Calculated properties

According to r2SCAN, the Σ51 (551)[1-10] symmetric tilt grain boundary in fcc Cu has a shortest Cu-Cu distance of 2.28 Å.